First-principles data

formula	space group	functional	result
Na5CeO5	#12	r2SCAN meta-GGA	ρλ along the worst axis 72.7 ×10⁻¹⁶ Ω m²; current spin polarization -99 %
Ti3O5(OH)2	#12	r2SCAN+rVV10	in-plane conduction-band effective mass 2.2 m0; n-type DOS effective mass 7.2 m0; conduction-band effective DOS at 300 K 4.8e+20 per cm³; energy distance from the lowest conduction band to the next 0.05 eV; mh* 11 m0; in-plane hole effective mass 11 m0
Rb2NaInP2	#72	r2SCAN+rVV10	average partial charge on rubidium by Bader partitioning 0.74 e; average partial charge on sodium by Bader partitioning 0.80 e; average partial charge on indium by Bader partitioning 0.77 e; average partial charge on phosphorus by Bader partitioning -1.52 e
K9BiP4S16	#18	r2SCAN+rVV10	Vzz at the Bi nucleus 4.75 ×10²¹ V/m²; ηQ(Bi) 0.17; magnitude of CQ(Bi) 48.4 MHz; highest Bi NQR frequency 8.05 MHz
Tl4SnS4	#14	r2SCAN+rVV10	second-order elastic constant C11 37.8 GPa; second-order elastic constant C12 19.6 GPa; second-order elastic constant C13 20.8 GPa; second-order elastic constant C22 40.9 GPa; second-order elastic constant C23 18.1 GPa; second-order elastic constant C33 37.5 GPa
BaPd2Sn	#59	r2SCAN meta-GGA	lightness in the CIE L*a*b* color space 78; CIELAB a* 1; b* value 17; C* (CIELAB color) 17
Sr2AgZn	#38	r2SCAN meta-GGA	luminous transmittance of a 10 nm thick film 49 %; spectral width of the indefinite-permittivity range 0.00 eV; average interband contribution to Im(ε) in the 800–2500 nm range 35
high-temperature cubic Ni3Sn	-	r2SCAN meta-GGA	free-carrier plasma frequency 5.99 eV; rms electron group velocity at EF 5.16 ×10⁵ m/s; resistivity–mean free path product (ρλ) 7.11 ×10⁻¹⁶ Ω m²
Sc4InC2Sb	#187	r2SCAN meta-GGA	free-carrier plasma frequency 4.25 eV; rms electron group velocity at EF 6.38 ×10⁵ m/s; resistivity–mean free path product (ρλ) 21.7 ×10⁻¹⁶ Ω m²; lowest free-carrier plasma energy 0.38 eV; ωp,max 5.20 eV; electrical resistivity times electron mean free path (ρ·λ) for transport along the best axis 14.6 ×10⁻¹⁶ Ω m²
Ti2WCo	#123	r2SCAN meta-GGA	ΔEf -0.15 eV per atom
Rb3PuV2O8	#164	r2SCAN+U	magnetic polarization J 0.23 T
La2Au3InAl4	#115	r2SCAN meta-GGA	second-order elastic constant C11 165 GPa; second-order elastic constant C12 43.5 GPa; second-order elastic constant C13 75.3 GPa; second-order elastic constant C33 143 GPa; second-order elastic constant C44 55.0 GPa; second-order elastic constant C66 39.3 GPa
CaNpP2	#166	r2SCAN meta-GGA	interband contribution to ε2 at 0.5 eV 4.7; interband contribution to ε2 at 0.75 eV 3.5; interband contribution to ε2 at 1 eV 3.8; interband contribution to ε2 at 1.25 eV 4.8; interband contribution to ε2 at 1.5 eV 6.1; interband contribution to ε2 at 2 eV 8.7
Sr2RhO3	#71	r2SCAN shifted to the HSE06 gap	RI at 589 nm (along a) 2.04; index of refraction for b-polarized light (589 nm) 1.60; n (E ∥ c, λ = 589 nm) 2.31
Zr4N	#221	r2SCAN meta-GGA	Vzz at the N nucleus 0.00 ×10²¹ V/m²
LaY2Bi2	#127	r2SCAN+rVV10	largest on-site spin moment (sphere-integrated) 0.22 μB; energy by which the best altermagnetic configuration is favored over the best non-altermagnetic one -4.1 meV per magnetic atom